Task: estimate the RPBE on r2SCAN geometries result for one impact of a neutral 6.8 eV Xe atom on Pt(111) without adsorbates (θi = 45° from the normal, impact parameters b1 = 1.53 Å and b2 = 1.54 Å (both top-layer Pt), Ts = 0 K, at F_max on the projectile) (remark: not checked against measurements; one trajectory, not a mean).
Answer: potential energy change ΔE_pot from the resting slab and far-off projectile 3.25 eV

Task: estimate the RPBE on r2SCAN geometries result for one impact of a neutral 15 eV He atom on W(100) without adsorbates (incident along the normal, on a line that passes 0.55 Å from W at the top and 1.49 Å from W 1.5 Å below the top, slab at 0 K, at the moment of the greatest force on the projectile) (remark: not checked against measurements; one trajectory, not a mean).
Answer: potential energy change ΔE_pot from the resting slab and far-off projectile 12.29 eV

Task: estimate the r2SCAN+rVV10 on r2SCAN geometries result for one impact of a neutral 14 eV Ar atom on C(0001) (graphite) (θi = 60° from the normal, impact parameters b1 = 1.42 Å and b2 = 1.17 Å (both top-layer C), Ts = 0 K, at F_max on the projectile) (remark: not checked against measurements; one trajectory, not a mean).
Answer: potential energy change ΔE_pot from the resting slab and far-off projectile 2.86 eV